{"formula": "CH2CO/Ir(111)", "xc": "optB88-vdW//rev-vdW-DF2", "remark": "the same calculation in rev-vdW-DF2 missed its lab check", "adsorption energy (negative if bound) [eV]": -1.75, "formation energy (against CH4(g), H2O(g) and H2(g)) [eV]": 2.03}
{"formula": "a shorted capacitor of polar (Pca21) ZrO2 (111) between V-ended VN(111) electrodes", "case": "6 cation planes thick, rock-salt VN strained to fit the film, abrupt single-domain model, polarization counted from cubic fluorite", "xc": "PBEsol with a finer k-mesh on r2SCAN+rVV10 geometries", "remark": "the same calculation in r2SCAN+rVV10 missed its lab check; the electrode is strained by up to 6.5%; an electrode reconstructed; includes any change in the interface's bonding", "change in the electron barrier on polarization switching (pointing away from the electrode minus toward it) [eV]": -0.27}
{"formula": "InP (indium(III) phosphide)", "sg": "F-43m", "case": "under (111)[11-2] shear, all other stress components relaxed", "xc": "r²SCAN", "strain normal to the plane (at 42% shear strain) [%]": -2.6, "strain normal to the plane (at 45.5% shear strain) [%]": -3.1}
{"formula": "amorphous phase of InGaZnO4 (270 K/ps quench)", "case": "O atom (neighbours Zn at 1.91 Å (which has 4 O), Ga at 1.97 Å (5 O), In at 2.10 Å (5 O); 3.74 Å from the defect) at an O vacancy holding one H (charge -1; as H on metal; the missing O was bonded to 2 In and 2 Ga; nearest metals Ga at 2.1 Å, In at 2.4 Å, Ga at 2.4 Å, In at 2.8 Å and In at 3.2 Å)", "xc": "r²SCAN", "remark": "such values missed their lab check; a learned potential made the glass; it may ionize in a larger cell; metals trap two of the electrons, and in HSE06 such forms are almost never as stable as charge +1; includes a lasting rearrangement of the glass", "quadrupole coupling C_Q of ¹⁷O [MHz]": 3.85, "field-gradient asymmetry η": 0.13}
{"formula": "clean TiN (100) facet", "case": "inhibitor layer of methoxytrimethylsilane (bound by SiMe3(OMe) → SiC4H11O* + ½ H2), lateral cell area: 1.78 nm²", "xc": "r2SCAN+rVV10", "remark": "this method missed its lab check on layers' densities and losses; its electronic state is in doubt; this layer may not form", "saturation coverage (until sites run out or further molecules gain over 0.5 eV less than the first) [molecules per nm²]": 2.2}
{"formula": "interstitial H near the interface of pseudomorphic Si on Si0.75Ge0.25(001)", "case": "d = 8.2 Å from interface 1 into Si0.75Ge0.25, q = +1: 2 Si neighbours, q = -1: 1 Si neighbours", "xc": "HSE", "remark": "one site in one model; a metastable level; this method missed its lab check", "transition level above valence band of Si0.75Ge0.25 (+1/0) [eV]": 0.75, "transition level below conduction band of Si0.75Ge0.25 (+1/0) [eV]": 0.25, "transition level above valence band of Si (+1/0) [eV]": 0.92, "transition level below conduction band of Si (+1/0) [eV]": 0.06, "transition level above valence band of Si0.75Ge0.25 (0/-1) [eV]": 0.30, "transition level below conduction band of Si0.75Ge0.25 (0/-1) [eV]": 0.71}
{"formula": "intermediate of the gas-phase reaction Hf(CH3O)3Cp + HOSiH2OSiH2OH → Hf(OSiH2OSiH2OH)(CH3O)2Cp + CH3OH", "case": "singlet, whose only reacting bonds are the old Hf-O and the old H-O and the new Hf-O and the new H-O, off the path; path: direct proton transfer from the second OH; second reactant: a molecular model of a pair of neighbouring silanols; surface modeled: silica", "xc": "ωB97M-V//ωB97X-D3(BJ)", "remark": "not checked against measurements", "enthalpy at 298 K relative to the separated reactants [kJ/mol]": -104.4}
{"formula": "isolated neutral He–Cs atom pair", "case": "lowest electronic state found, relative to the separated-atom limit", "xc": "scalar-relativistic CCSD(T)", "remark": "not checked against measurements", "interaction energy (0.125 Å apart) [eV]": 5093.9, "interaction energy (0.2 Å apart) [eV]": 2233.3, "interaction energy (0.25 Å apart) [eV]": 1430.5, "interaction energy (0.3 Å apart) [eV]": 957.3, "interaction energy (0.35 Å apart) [eV]": 669.1, "interaction energy (0.4 Å apart) [eV]": 487.4}
{"formula": "bare Mo(110) slab", "case": "surface Mo atom (bonded to 10 Mo, and to 2 C and W of the adsorbate; 0.1 Å above the adsorbate-free surface's top heavy atom) beside intact adsorbed W(CO)6, adsorbed at a surface density of 0.89 × 10¹⁴ per cm²", "xc": "PBEsol ΔSCF on r2SCAN+rVV10 geometries", "remark": "its lab check passed, but had no case like this; partly dissociated, with a bond stretched by over 18%", "core-level Mo 3d5/2 binding energy (from the Fermi level, calibrated to one measured line) [eV]": 227.88, "core-level Mo 3d5/2 binding-energy shift (relative to the substrate's own line) [eV]": -0.02}
{"formula": "a-SiO2 with a surface OH coverage of 4.1 per nm²", "case": "reaction O-H* + Ru(acac)2(CO)2 → O-Ru(acac)(CO)2* + Hacac (Ru(acac)2(CO)2 = bis(acetylacetonato)dicarbonylruthenium) at a full inhibitor layer of acetic acid (bound by AcOH + OH* → C2H3O2* + H2O; 3.4 per nm²), at a gas pressure of 10 Pa, in a 1.45 nm² simulation cell", "xc": "transition-state theory on HSE06-D3(BJ)//r2SCAN+rVV10", "remark": "not checked against measurements; crowded by its periodic images; from a constrained structure, not a true saddle; one patch of a glass that a learned potential made; other bonds change too; the slab has a lower form; with estimated vibrations", "log10 of the net rate per site in s⁻¹, ignoring competing reactions (150 °C)": -20.9, "log10 of the net rate per site in s⁻¹, ignoring competing reactions (250 °C)": -17.7, "log10 of the net rate per site in s⁻¹, ignoring competing reactions (350 °C)": -15.5}
{"formula": "solid Mo(C8H10)(CO)3 (C8H10 has SMILES Cc1cccc(C)c1)", "case": "hypothetical molecular crystal, P21/m, primitive cell containing 2 f.u., structure prototype: the Cr analog", "xc": "r2SCAN+rVV10//rev-vdW-DF2", "remark": "the same calculation in rev-vdW-DF2 missed its lab check on differences between like compounds; melting and decomposition are ignored", "log10 of the vapor pressure in Pa (25 °C)": -3.6, "log10 of the vapor pressure in Pa (75 °C)": -0.8, "log10 of the vapor pressure in Pa (125 °C)": 1.2, "log10 of the vapor pressure in Pa (175 °C)": 2.8, "sublimation temperature at a vapor pressure of 1 Torr [K]": 424}
{"formula": "isolated neutral Be–Re atom pair", "case": "energies in the center-of-mass system, collision at zero impact parameter, lowest state found", "xc": "scalar-relativistic Hartree-Fock", "remark": "not checked against measurements", "distance of closest approach (at 300 eV) [Å]": 0.583, "distance of closest approach (at 1000 eV) [Å]": 0.3886, "distance of closest approach (at 3000 eV) [Å]": 0.2482}
{"formula": "Ge-H cleavage reaction between the HF2⁻ anion and SiGe in aqueous media (cluster model: Ge(SiH3)F2-H)", "case": "explicit solvation by 3 further H2O, 1 mol dm⁻³ etchant, by an associative mechanism", "xc": "LC-ωPBE-D3(BJ)/SMD//B3LYP-D4", "remark": "this method missed its lab check; ωB97M-V's barriers for Ge and SiGe are far above those from measured etch rates", "Gibbs energy barrier at 25 °C (largest rise from the reactants or any minimum reached first) [kJ/mol]": 115.3, "log10 of the Eyring rate per bond in s⁻¹ (25 °C, 1 mol/L of etchant)": -7.4}
{"formula": "electron-induced loss of a singly charged chlorine cation from gas-phase Ti(SiCl3)Cl3 leaving neutral Ti(SiCl3)Cl2 and 2 free electrons", "xc": "r2SCAN-D4//ωB97X-D3(BJ)", "remark": "not checked against measurements", "thermochemical threshold energy at 0 K [eV]": 17.01}
{"formula": "breaking of the Si-N bond by F⁻(aq) in silicon nitride modeled as the cluster Si(OH)3-NH2", "case": "explicit solvation by 4 further H2O, 1 mol dm⁻³ etchant, by an associative mechanism", "xc": "r2SCAN-D4/SMD//B3LYP-D4", "remark": "this method missed its lab check; the change with temperature is unreliable; ωB97M-V's Si-N barriers are far below those from measured etch rates", "log10 of the Eyring rate per bond in s⁻¹ (80 °C, 1 mol/L of etchant)": 5.9}
{"formula": "Cl atom adsorbed on the surface of a freestanding 1T-SnS2 monolayer", "xc": "dielectric-dependent range-separated hybrid r2SCAN", "remark": "one charge is never the lowest in HSE06 (negative U); such values missed their lab check", "transition level above valence band (+1/0) [eV]": 2.19, "transition level below conduction band (+1/0) [eV]": 1.39, "transition level relative to the vacuum level (+1/0) [eV]": -5.83, "transition level above valence band (0/-1) [eV]": 2.12, "transition level below conduction band (0/-1) [eV]": 1.47, "transition level relative to the vacuum level (0/-1) [eV]": -5.91}
{"formula": "Si-O bond-breaking step in the wet etch of Si(CH3)(OH)2-OSiH3 (low-k organosilicate glass cluster model) by aqueous HF with H3PO4", "case": "reactants plus 3 explicit H2O, preformed etchant complex conc. 1 M, associative mechanism", "xc": "ωB97M-V/SMD//B3LYP-D4", "remark": "this method missed its lab check", "electronic energy of the product complex relative to the separated reactants [kJ/mol]": -53.9}
{"formula": "HfO2(-111) (monoclinic, hydroxylated, 2.3 terminal OH nm⁻² + 2.3 bridging OH nm⁻²)", "case": "O atom (bonded to H and C, and to Hf of the surface; donating an H bond to O) of intact adsorbed MeOH, adsorbed at a surface density of 0.76 × 10¹⁴ per cm²", "xc": "r2SCAN+rVV10", "bond length O-H [Å]": 1.01, "bond length O-C [Å]": 1.43, "bond length O-Hf (to the surface) [Å]": 2.28, "hydrogen-bond length from H to its acceptor (donated to O) [Å]": 1.61, "height above the adsorbate-free surface's top heavy atom [Å]": 0.4}
{"formula": "loss of one H atom from adsorbed CHC to the Cu(111) surface, leaving C2* and H*", "xc": "optB88-vdW//rev-vdW-DF2", "remark": "the same calculation in rev-vdW-DF2 missed its lab check", "activation barrier from the adsorbed reactant [eV]": 1.50}
{"formula": "reaction TiCl4(CO)⁺(g) → TiCl3(CO)⁺(g) + Cl(g)", "xc": "ωB97M-V//ωB97X-D3(BJ)", "remark": "not checked against measurements", "dissociation energy at 0 K [eV]": 0.97}
{"formula": "Zn/Nb co-doped zinc-blende GaN (16.7% Zn and 8.33% Nb, as fractions of cation sites)", "case": "zero external stress, random alloy modelled by one Ga36Zn8Nb4N48 SQS", "xc": "r2SCAN+rVV10", "mean Bader charge of Ga [e]": 1.65, "mean Bader charge of Nb [e]": 2.34, "mean Bader charge of Zn [e]": 1.10, "mean Bader charge of N [e]": -1.61}
{"formula": "amorphous In-Ga-Zn oxide (In:Ga:Zn = 1:3:2)", "case": "O atom (bonded to 2 Ga and 1 Zn; 2.57 Å from the defect) at an O vacancy (charge 0; the missing O was bonded to 3 Ga; nearest metals Ga at 1.4 Å, Ga at 1.7 Å, Ga at 2.1 Å, Ga at 3.5 Å and Ga at 3.5 Å)", "xc": "LAK on r2SCAN geometries", "remark": "such values missed their lab check; a learned potential made the glass", "quadrupole coupling C_Q of ¹⁷O [MHz]": 5.82}
{"formula": "gaseous NbFCl⁻", "case": "triplet, anion of: chlorofluoroniobium", "xc": "ωB97X-D3(BJ)", "remark": "a ground state's spin is unsure", "Nb-F distance [Å]": 1.920, "Nb-Cl distance [Å]": 2.365, "Cl-Nb-F angle [degrees]": 180}
{"formula": "third transition state in the aqueous cleavage of the Si-Ge bond of Si(GeH3)2F-GeH3 (a cluster model of SiGe) by water", "case": "3 further explicit waters, in pure water, associative path; at this point: 2 H transfers", "xc": "B3LYP-D4/C-PCM", "Si-Ge distance (bond to the leaving group) [Å]": 4.179, "magnitude of the imaginary frequency [cm-1]": 1131}